DFT results

We ran PBE0-D3(BJ)//ωB97X-D3(BJ) on the gas-phase ion-pair formation e⁻ + SbEt2 → SbEt⁻ + C2H5⁺ + e⁻ (remark: not checked against measurements) and found that its thermochemical threshold E_th(0 K) is 9.23 eV.
When the reaction [CHO2]* + HfCl4 → Cl* + [CHO2]HfCl3* at a full inhibitor layer of HCOOH (bound by HCOOH + OH* → CHO2* + H2O; 6.7 per nm²), less one molecule per cell, on amorphous HfO2 with 6.7 OH per 100 Å² of surface (1.19 nm² cell) is calculated with optB88-vdW//r2SCAN+rVV10 (remark: not checked against measurements; from a constrained structure, not a true saddle; one patch of a glass that a learned potential made), the apparent barrier (transition state vs. separated reactants) is -0.97 eV and the energy barrier with respect to the adsorbed state is 0.31 eV.
When SO2/m-ZrO2(-111) (clean surface) (coverage 0.75 per nm², intact) is calculated with r2SCAN+rVV10 (remark: not checked against measurements), the binding energy to the surface (negative if bound) is -2.38 eV.
We ran DFT (LDA) on Ho-doped polar orthorhombic Hf0.5Zr0.5O2 (Pca2₁) with Ho on 6.25% of cation sites and charge-compensating vacancies on 1.56% of O sites (stress-free, one quasi-random Hf15Zr15Ho2O63 cell, single domain, axis 1 the long one and 3 along the polarization as counted from fluorite) (remark: not checked against measurements) and found that its d33 is -3.1 pm/V, its d31 is -0.1 pm/V, its d32 is -2.7 pm/V, its d15 is -1.2 pm/V, its d24 is 8.5 pm/V and its film piezoelectric modulus d33,f under substrate clamping, along c is -4.05 pm/V.
When dissociative ionization of gas-phase GaBr2 by electron impact to give GaBr⁺ + Br + 2e⁻ is calculated with CCSD(T)//ωB97X-D3(BJ) (remark: not checked against measurements), the thermochemical threshold E_th(0 K) is 11.10 eV.
When the gas-phase dissociation Ta(NtBu)(NEtMe)3⁻ → Ta(NEtMe)3 + NtBu⁻ is calculated with ωB97M-V//ωB97X-D3(BJ) (remark: not checked against measurements; the ion is at best metastable), the D(0 K) is 5.60 eV.
We ran HSE06 on r2SCAN+rVV10 geometries on perovskite-type SrSnO3 ((001) film at +3% biaxial strain, space group Pnma) (remark: not checked against measurements) and found that its computed energy band gap is 3.21 eV.
We ran HSE06 on r2SCAN geometries on an O atom (bonded to 2 Ga and 1 Zn at 1.82 to 1.94 Å) in amorphous form of InGaZnO4 (defect-free, quenched sample 7) (remark: such values missed their lab check; a learned potential made the glass) and found that its electric quadrupole coupling constant C_Q of the O-17 nucleus is 3.93 MHz.
We ran ωB97M-V/SMD//B3LYP-D4 on the first transition state in the aqueous cleavage of the Ga-N bond of [Ga(OH)3-NH2]⁻ (a cluster model of GaN in an alkali) by H3PO4 (3 further explicit waters, etchant at 1 mol/L, a path on which the metal first binds the new group; at this point: Ga-O forms) and found that its Wiberg bond index of the Ga–N bond to the leaving group is 0.44, its net atomic charge of the gallium centre from intrinsic atomic orbitals is 1.32 e, its IAO charge on the leaving N is -0.78 e and its forming-bond Ga–O Wiberg index is 0.15.
We ran r2SCAN+rVV10 on P21/c ZrO2 with 3.12% of the cations replaced by Mg, charge-balanced by O vacancies at 1.56% site concentration (clamped to the polar phase's (001) plane at -3% biaxial strain, in its own lowest orientation, one quasi-random Zr31MgO63 cell) (remark: not checked against measurements) and found that its energy relative to the polar orthorhombic Pca2_1 film is -22.3 meV per formula unit.
We ran r2SCAN+rVV10 on the reaction Mo(NMe2)4 → C8H23MoN4* + H* (by C-H scission; Mo(NMe2)4 = tetrakis(dimethylamido)molybdenum) at a full inhibitor layer of aniline (bound by aniline → C6H6N* + ½ H2; 2.6 per nm²) on bare Mo(110) surface (1.54 nm² cell) (remark: an unconfirmed saddle; the inhibitors move aside, over an unknown barrier) and found that its reacting C-H distance at the transition state is 1.76 angstrom, its reacting H-Mo distance at the transition state is 2.36 angstrom and its reacting C-Mo distance at the transition state is 3.09 angstrom.
When the reaction Ru(tmm)(CO)3 → Ru(tmm)(CO)2* + CO (Ru(tmm)(CO)3 = tricarbonyl(trimethylenemethane)ruthenium) on amorphous TiO2 with 4.1 OH per 100 Å² of surface (1.46 nm² cell, gas at 10 Pa) is calculated with transition-state theory on r2SCAN+rVV10 (remark: this method missed its lab check on sticking probabilities; a lower path may exist; one patch of a glass that a learned potential made; with estimated vibrations), the log10(net TOF / s⁻¹) at 150 °C, without competing reactions is -13.1, the log10(net TOF / s⁻¹) at 250 °C, without competing reactions is -10.8, the log10(net TOF / s⁻¹) at 350 °C, without competing reactions is -9.2 and the log10(net TOF / s⁻¹) at 450 °C, without competing reactions is -8.0.
We ran HSE06 (partly with r2SCAN force constants) + T-matrix and Boltzmann transport on H on As's site in zinc-blende GaAs (F-43m) (neutral, H relaxed off the site, like an interstitial beside a vacancy, 1e20 defects/cm³) (remark: the same calculation in r2SCAN missed its lab check; from a small supercell, whose images affect the defect strongly; rough, as an atom is too loosely held to be harmonic) and found that its lattice thermal conductivity (T = 300 K, boundary mean free path Λ_b = 20 nm) is 4.48 W m⁻¹ K⁻¹, its lattice thermal conductivity (T = 300 K, boundary mean free path Λ_b = 100 nm) is 6.86 W m⁻¹ K⁻¹ and its lattice thermal conductivity (T = 300 K, boundary mean free path Λ_b = 1000 nm) is 9.21 W m⁻¹ K⁻¹.
We ran ωB97M-V//ωB97X-D3(BJ) on gaseous TaO(OMe)3 (name: trimethoxooxotantalum) (remark: the ion is at best metastable) and found that its Ta-centred 5d character of the orbital holding the additional electron in the structurally relaxed anion is 51 %, its Ta-centred 6s character of the orbital holding the additional electron in the structurally relaxed anion is 26 %, its O-centred 2p character of the orbital holding the additional electron in the structurally relaxed anion is 14 %, its portion of the geometry-optimised anion's extra-electron orbital falling outside the shells occupied in the free atoms is 6 % and its r_rms (added-electron orbital, anion at its optimized geometry) is 1.8 angstrom.
When a Mo interstitial in cubic AlMo3 (#223) is calculated with DFT (r2SCAN), the relaxation volume V_rel calculated with a supercell of 216 lattice sites is 26.6 Å³ and the d_min(defect–Al) is 2.33 angstrom.
When the reaction Si-F + H2 → Si-H + HF of one molecule with one Si-F bond in amorphous silicon oxyfluoride (SiOF) whose F atomic fraction is 7% (represented by Si36F8O68) (at one 1.58 Å bond picked for a low product, with the attacked Si bonded to 1 F and 3 O, and the leaving F to 1 Si) is calculated with r2SCAN+rVV10 (remark: the glass is a bond-switching model), the computed E_g(Γ) before the molecule arrives is 6.45 eV, the computed Γ-point electronic gap of the cell in the initial state (molecule in place, not yet reacted) is 6.49 eV, the computed E_g(Γ) at the transition state is 6.37 eV and the computed Γ-point electronic gap of the cell in the reaction's final state is 6.45 eV.
When the reaction AlH(N(CH3)2)2* → Al(N(CH3)2)2* + H* on Al-terminated RuAl(100) is calculated with harmonic transition-state theory on r2SCAN+rVV10//rev-vdW-DF2 (remark: the same calculation in rev-vdW-DF2 missed its lab check on barriers), the log10 of the forward rate coefficient in s⁻¹ at 200 °C is -1.2, the log10 of the forward rate coefficient in s⁻¹ at 300 °C is 1.4, the log10 of the forward rate coefficient in s⁻¹ at 400 °C is 3.3, the log₁₀(k_−1/s⁻¹), reverse step, per site with θ = 1 for each reacting adsorbate, T = 300 °C is 11.6 and the log10 of the reactive sticking probability at 300 °C is 0.0.
When the gas-phase ion-pair formation e⁻ + Sb(OEt)2 → Sb(OEt)⁻ + OEt⁺ (rearranged) + e⁻ is calculated with CCSD(T)//ωB97X-D3(BJ) (remark: not checked against measurements), the thermochemical threshold E_th(0 K) is 8.06 eV.
We ran r2SCAN+rVV10 on the reaction [C6H5N]H* + Hf(NMe2)4 → [C6H5N]Hf(NMe2)3* + HNMe2 (Hf(NMe2)4 = tetrakis(dimethylamido)hafnium) at a full inhibitor layer of aniline (bound by aniline → C6H6N* + ½ H2; 4.5 per nm²), less one molecule per cell, on TiN (100), bare (1.78 nm² cell) (remark: not checked against measurements) and found that its ΔE_rxn (separated reactants → adsorbed products) is 0.62 eV and its overall energy change of reaction from isolated reactants to isolated products is 1.27 eV.
When gaseous BH3(OH2) (name: aquatrihydridoboron) is calculated with PBE0-D3(BJ)//ωB97X-D3(BJ) (remark: not checked against measurements; the ion is at best metastable), the vertical electron detachment energy of the weakly bound anionic fragment complex is 0.72 eV.
We ran r2SCAN on r2SCAN+rVV10 geometries on one triplet O2 molecule in a-C:H (36 at.% H, C96H54) (at one cell's bottleneck, in a ring of 26 C atoms, centred 1.43 Å from the nearest atom of the undisturbed glass, closest contact O to H 1.70 Å) (remark: not checked against measurements; the glass is a bond-switching model; the search can miss sites where the gas takes an electron or reacts) and found that its energy barrier for permeation from the gas phase to the highest saddle point on the most favourable path through the glass is 1.92 eV.
When the step in which adsorbed HCOOH and adsorbed Cl react to give adsorbed HCOO and adsorbed HCl on Ru(0001) is calculated with r2SCAN+rVV10//rev-vdW-DF2 (remark: the same calculation in rev-vdW-DF2 missed its lab check; the top lies below the separated reactants or products), the E_a relative to separately adsorbed reactants is 0.93 eV.
We ran DFT (LDA) on tetragonal (P42/nmc) HfO2:Nd with Nd at a cation-site fraction of 6.25% and compensating V_O at an O-site fraction of 1.56% (clamped to the polar phase's (111) plane at 0% biaxial strain, in its own lowest orientation, one quasi-random Hf30Nd2O63 cell) (remark: not checked against measurements; the tetragonal cell is distorted, and is tetragonal only on average) and found that its shortest cell edge in the pseudocubic setting is 5.057 angstrom, its b_pc (a_pc ≤ b_pc ≤ c_pc) is 5.058 angstrom and its longest pseudocubic axis is 5.105 angstrom.
We ran PBEsol on HSE06 geometries on Ag on Si's site in α-quartz SiO2 (P3221) (charge 0, spin 1/2, about C2 symmetry, nucleus: O with 1 Si at 1.61 Å and 1 Ag at 1.89 Å, 2.83 Å from the atom with the most spin, mean of 2 alike) (remark: HSE06, which gave the structure, may spread the hole too far) and found that its isotropic ¹⁷O HFCC is -10.0 MHz, its ¹⁷O anisotropic hfi parameter (A∥ − a)/2 is 4.25 MHz, its quadrupolar coupling constant χ of oxygen-17 is -7.42 MHz and its spin density integrated over the atom's Voronoi cell is 0.008 electrons.
When a Si atom (bonded to 4 O at 1.61 to 1.63 Å; 5.5 Å into the amorphous SiO2 from the interface) in a stack of SiO2 on Si0.75Ge0.25(110) biaxially strained to the Si lattice constant is calculated with PBEsol ΔSCF on HSE06 geometries (remark: atoms' shifts narrowly missed their lab check; one small model of the interface; the frozen core made Si's shifts 12% too large in test molecules; includes this model's interface dipole), the Si 2p CLS vs. mean BE inside Si0.75Ge0.25 is 3.60 eV, the initial-state component of the silicon 2p chemical shift from the mean peak position inside the Si0.75Ge0.25 is 1.23 eV and the screening contribution to the Si 2p binding energy shift relative to the average in the Si0.75Ge0.25 interior is 2.37 eV.
We ran HSE06 on r2SCAN geometries on an O atom (bonded to 1 Ga and 3 Zn at 1.93 to 2.09 Å) in a-In–Ga–Zn–O with cation ratio In:Ga:Zn = 4:2:3 (defect-free, quenched sample 1) (remark: such values missed their lab check; a learned potential made the glass) and found that its electric quadrupole coupling constant C_Q of the O-17 nucleus is 4.39 MHz.
When the reaction H2O* + I* → HI* + OH* on Co/Si-terminated CoSi(100) is calculated with harmonic transition-state theory on optB88-vdW//rev-vdW-DF2 (remark: the same calculation in rev-vdW-DF2 missed its lab check on barriers), the log10 of the site-normalized forward rate constant in s⁻¹ at unit coverages, 200 °C is 6.8, the log10 of the site-normalized forward rate constant in s⁻¹ at unit coverages, 300 °C is 7.8, the log10 of the site-normalized forward rate constant in s⁻¹ at unit coverages, 400 °C is 8.5 and the log₁₀(k_−1/s⁻¹), reverse step, per site with θ = 1 for each reacting adsorbate, T = 300 °C is 12.4.
We ran HSE06 on r2SCAN+rVV10 geometries on tetragonal (P42/nmc) ZrO2:Lu with Lu at a cation-site fraction of 6.25% and compensating V_O at an O-site fraction of 1.56% (clamped to the polar phase's (111) plane at -2% biaxial strain, in its own lowest orientation, one quasi-random Zr30Lu2O63 cell) (remark: not checked against measurements) and found that its computed energy band gap (counting any defect levels) is 5.60 eV.
When GaH3⁻ formation by DEA to GaH3·THF with loss of THF in the gas phase (thf: tetrahydrofuran) is calculated with B2GP-PLYP-D3(BJ)//ωB97X-D3(BJ) (remark: not checked against measurements), the thermochemical threshold E_th(0 K) is 0.54 eV.
When the reaction HfCl4 → HfCl3* + Cl* at a full inhibitor layer of 3-hexyne (bound by hexyne → C6H9* + ½ H2; 3.4 per nm²) on bare W(110) (1.48 nm² cell) is calculated with optB88-vdW//r2SCAN+rVV10 (remark: not checked against measurements; the top may be a constrained point on the way into the layer), the apparent barrier (transition state vs. separated reactants) is 1.10 eV, the energy barrier with respect to the adsorbed state is 1.68 eV and the transition-state energy difference between the inhibited and uninhibited surfaces (inhibited − uninhibited, each at its best site) is 3.55 eV.
We ran transition-state theory on rev-vdW-DF2//r2SCAN+rVV10 on HfCl4 adsorbed on a full inhibitor layer of pyrrole (bound by pyrrole → C4H4N* + ½ H2; 4.0 per nm²), less one molecule per cell, on bare Cu(111) surface (1.48 nm² cell, gas at 10 Pa) (remark: not checked against measurements; the inhibitors move aside, over an unknown barrier; with estimated vibrations) and found that its log10 θ_eq of the intact molecule at 250 °C, neglecting reactions is 0.0.
We ran DFT (r2SCAN) on nitrogen substituting for oxygen in amorphous indium gallium zinc oxide (In:Ga:Zn = 3:1:2) (charge -1, as a nitride ion, with N bonded to Ga at 1.86 Å, Zn at 1.96 Å, In at 2.05 Å, In at 2.12 Å) (remark: a learned potential made the glass) and found that its largest harmonic vibrational wavenumber with only the defect atoms free to move is 713 1/cm and its Bader charge q_Bader of that N is -1.55 e.